Formula	Space group	Functional	Calculated band gap [eV]
B₄Co₂CrNi	Pm	LDA	0.00